Simulation summary

1. Ge(111) with a single hydrogen atom chemisorbed on each first-layer germanium atom, etch step (*Ge)SiF3 + HF(g) → *GeH + SiF4(g) (HF breaking the last Si-Ge back bond), periodic slab with a lateral area of 1.25 nm²: HSE06-D3(BJ)//r²SCAN+rVV10 (remark: r2SCAN+rVV10 missed its lab check on barriers) intrinsic activation barrier (referenced to the adsorbed reactants) 1.59 eV, TS energy relative to isolated reactants 1.38 eV, activation energy of the reverse reaction starting from the adsorbed products 2.48 eV
2. amorphous SiO2 with 2.1 OSiMe3 and 2.1 OH per nm², etch step (*O)3Si(OSi(CH3)3) + HF(g) + HF(g) → (*O)2SiF(OSi(CH3)3) + *OH + HF(g) (HF breaking the Si-O back bond, with a second HF as the proton's relay), at the Si that starts bonded to O at 1.60, O at 1.60, O at 1.66 and O at 1.66 Å, whose 1.66 Å bond breaks, 1.45 nm² cell: rev-vdW-DF2//r²SCAN+rVV10 (remark: r2SCAN+rVV10 missed its lab check on barriers; one patch of a glass that a learned potential made; one site of one small amorphous model; the reference surface relaxed to a lower form) intrinsic activation barrier (referenced to the adsorbed reactants) 0.83 eV, TS energy relative to isolated reactants -0.10 eV, activation energy of the reverse reaction starting from the adsorbed products 1.17 eV
3. H-terminated 4H-SiC(0001) (one H per surface Si atom), etch step (*C)3Si• + CHF3(g) → (*C)3SiF + CHF2(g) (the dangling bond taking F from CHF3), periodic slab with a lateral area of 0.98 nm²: r²SCAN+rVV10 (remark: this method missed its lab check on barriers; on the hexagonally stacked one of this polytype's two terraces; semilocal DFT tends to lower or remove radicals' barriers) intrinsic activation barrier (referenced to the adsorbed reactants) 0.97 eV, TS energy relative to isolated reactants 0.83 eV, activation energy of the reverse reaction starting from the adsorbed products 2.18 eV, overall barrier height (greatest energy of any state above any preceding one, desorption steps included) 0.97 eV
4. Si2N2O (amorphous, surface groups per nm²: 1.7 NH2, 3.4 OH, 3.4 NH), etch step (*NH)(*O)Si(OH)2 + H2O(g) → (*O)Si(OH)3 + *NH2 (H2O breaking the Si-N back bond; once the site has reacted with 1 H2O), reacting Si initially has nearest neighbors O at 1.62, 1.63 and 1.66 Å and N at 1.71 Å and loses its bond to the one at 1.71 Å, 1.18 nm² cell: RPBE//r²SCAN+rVV10 (remark: r2SCAN+rVV10 missed its lab check on barriers; its edge-sharing tetrahedra may be unusually reactive; one patch of a glass that a learned potential made; one site of one small amorphous model; the surface is metastable, as it has a lower form) intrinsic activation barrier (referenced to the adsorbed reactants) 2.19 eV, TS energy relative to isolated reactants 1.76 eV, Ea,rev 0.35 eV
5. otherwise H-covered Si(001)-2×1, reaction Ga(CH3)2* + H* → GaCH3* + CH4(g) (elimination from an adsorbed fragment; the group's CH3 leaves with the other site's H, and its Ga atom bonds to that site) at the two atoms of one dimer (Si-Ga(CH3)2 and Si-H), 2.36 nm² cell: RPBE//r²SCAN+rVV10 (remark: not checked against measurements) Ea 1.99 eV, reverse barrier height measured from the adsorbed product state 1.35 eV
6. α-Al2O3(0001) bearing 15.3 bridging OH per nm² (hydroxylated), reaction O-H* + InEt3 → O-InEt2* + C2H6 (first ligand exchange), periodic cell with a 1.37 nm² cross section: RPBE//r²SCAN+rVV10 (remark: r2SCAN+rVV10 missed its lab check on barriers) transition-state energy above the adsorbed reactants 1.18 eV, TS energy relative to isolated reactants 1.50 eV, reverse barrier height measured from the adsorbed product state 1.88 eV, overall kinetic barrier (largest E_later − E_earlier over all pairs of states, counting desorption) 1.50 eV
7. H-terminated Si0.5Ge0.5(100)-(2×1) with one H per dimer atom, etch step (*Ge)(*Si)(*SiH)GeF + HF(g) → (*Ge)(*SiH)GeF2 + *SiH (HF breaking the Ge-Si back bond), Ge site, starting neighbours F 1.77 Å, Si 2.40 Å, Si 2.46 Å, Ge 2.44 Å, the 2.40 Å bond breaks, 1.22 nm² surface cell: RPBE//r²SCAN+rVV10 (remark: r2SCAN+rVV10 missed its lab check on barriers; one random arrangement of the alloy) intrinsic activation barrier (referenced to the adsorbed reactants) 1.79 eV, TS energy relative to isolated reactants 1.61 eV, Ea,rev 1.34 eV
8. β-Si3N4(0001) surface with 6.0 NH2/nm² and 6.0 NH/nm², reaction N-H* + B(OEt)3 → N-B(OEt)2* + EtOH (first ligand exchange), periodic cell with a 1.50 nm² cross section: HSE06-D3(BJ)//r²SCAN+rVV10 (remark: r2SCAN+rVV10 missed its lab check on barriers) transition-state energy above the adsorbed reactants 1.31 eV, TS energy relative to isolated reactants 0.53 eV, reverse barrier height measured from the adsorbed product state 0.97 eV, overall kinetic barrier (largest E_later − E_earlier over all pairs of states, counting desorption) 1.31 eV
9. clean anatase-TiO2(101), reaction AlMe2(OiPr) → AlMe(OiPr)* + Me* (dissociative adsorption), periodic cell with a 1.16 nm² cross section: rev-vdW-DF2//r²SCAN+rVV10 (remark: r2SCAN+rVV10 missed its lab check on barriers; a lower path may exist) transition-state energy above the adsorbed reactants 0.81 eV, TS energy relative to isolated reactants -1.53 eV, Ea,rev 0.94 eV
10. hydroxylated wurtzite ZnO(0001), with 5.6 bridging OH per nm², reaction O-SnCl3* + H2O → O-SnCl2(OH)* + HCl (co-reactant's ligand exchange; following O-H* + SnCl4 → O-SnCl3* + HCl; the grafted Sn is bonded to one O and one OH of the surface), 1.08 nm² cell: RPBE//r²SCAN+rVV10 (remark: r2SCAN+rVV10 missed its lab check on barriers; a higher saddle may lie on the way; the barrier may be largely the molecule's release from another site; the polar slab has an unscreened field; the saddle may be that of another motion) transition-state energy relative to the adsorbed state 1.10 eV, ETS relative to separated reactants 0.30 eV, reverse barrier from an intermediate 0.07 eV, overall kinetic barrier for reaction and desorption (largest cumulative climb between any state and a later one) 1.29 eV
11. otherwise H-terminated diamond (110) surface, reaction H(g) + CH3* → CH2* + H2(g) (abstraction by a radical) at a surface C atom, co-adsorbed H on an adjacent C, slab supercell with 1.07 nm² surface area per side: ωB97M-V//r²SCAN+rVV10 (remark: r2SCAN+rVV10 missed its lab check on barriers) transition-state energy relative to the adsorbed state 0.23 eV, ETS relative to separated reactants 0.29 eV, reverse reaction barrier relative to the adsorbed product state 0.74 eV, overall kinetic barrier for reaction and desorption (largest cumulative climb between any state and a later one) 0.29 eV
12. bare Ir(111), reaction W(CO)6 → W(CO)5* + CO* (dissociative adsorption), 1.02 nm² cell: rev-vdW-DF2//r²SCAN+rVV10 (remark: r2SCAN+rVV10 missed its lab check on barriers; a barrierless path may exist; a higher saddle may lie on the way; other bonds change too) ΔE‡ (from the start of the path) 0.07 eV, ETS relative to separated reactants -2.49 eV, Ea,rev 0.07 eV
13. bare InP(110), etch step *In + *PH2 + HF(g) → *In-F + PH3(g) (HF turning PH2 into PH3; once the site has reacted with 2 HF), 1.47 nm² cell: rev-vdW-DF2//r²SCAN+rVV10 (remark: not checked against measurements; a higher saddle may lie on the way; the saddle covers only a later part of the step) intrinsic activation barrier (referenced to the adsorbed reactants) 0.48 eV, TS energy relative to isolated reactants -0.13 eV
14. otherwise clean GaN(10-10), reaction NH3(g) + CH3* → NH2* + CH4(g) (exchange with a surface group; the molecule's H atom bonds to the surface group's C atom, and the rest of the molecule stays on the surface) at a surface B atom next to N, a neighbouring N bears H, 1.32 nm² cell: rev-vdW-DF2//r²SCAN+rVV10 (remark: not checked against measurements) transition-state energy relative to the adsorbed state 1.85 eV, ETS relative to separated reactants 0.34 eV, reverse reaction barrier relative to the adsorbed product state 1.19 eV
15. bare m-HfO2(001) surface, etch step Br2(g) → Br (on 1 Hf and 1 O) + Br (on 2 Hf), with the surface's Hf-O formed, and Hf-O parted (Br2 breaking its Br-Br bond), lateral cell area of 1.06 nm²: r²SCAN+rVV10 (remark: not checked against measurements; a higher saddle may lie on the way; the saddle covers only a later part of the step; the surface is metastable, as it has a lower form) ΔE‡ relative to the adsorbed state 0.53 eV, transition state energy with respect to the separated reactants -1.12 eV
16. clean β-Ga2O3(010) surface, ligand transfer O* + BF3 → O-BF2* + F*, which hands F to a top Ga atom (originally bonded to 3 O), lateral cell area of 1.37 nm²: rev-vdW-DF2//r²SCAN+rVV10 (remark: not checked against measurements; the surface is metastable, as it has a lower form) ΔE‡ relative to the adsorbed state 0.18 eV, transition state energy with respect to the separated reactants -1.88 eV, reverse reaction barrier 0.57 eV
17. hydroxylated cubic bixbyite In2O3(111) with 3.4 bridging OH groups per nm², reaction O-H* + GaMe3 → O-GaMe2* + CH4 (first ligand exchange), 1.78 nm² slab cell: RPBE//r²SCAN+rVV10 (remark: r2SCAN+rVV10 missed its lab check on barriers; a higher saddle may lie on the way) transition-state energy relative to the adsorbed state 0.64 eV, ETS relative to separated reactants 0.69 eV, reverse barrier from an intermediate 1.64 eV, overall kinetic barrier for reaction and desorption (largest cumulative climb between any state and a later one) 0.69 eV
18. amorphous SiO2 with one OH group to six Si (modelled as Si36O75H6), reaction Si-O + CH3OH → Si-OCH3 + H-O of one molecule with one Si-O bond, at one 1.63 Å bond picked for a low transition state, with the attacked Si bonded to 4 O, and the leaving O to 2 Si at an angle of 136° to the bond: r²SCAN+rVV10 (remark: barely checked against measurements; the glass is a bond-switching model; other bonds change too; probably about 0.2 eV too low, to judge by coupled cluster on molecules) ΔE‡ relative to the molecule's lowest minimum beside the bond 0.66 eV
19. otherwise clean GaP(110) surface, reaction H* + H* → H2(g) (recombinative desorption) at two top atoms that face each other across a trough (Ga-H and P-H), periodic cell with a 1.25 nm² cross section: RPBE//r²SCAN+rVV10 (remark: r2SCAN+rVV10 missed its lab check on barriers) Ea 0.70 eV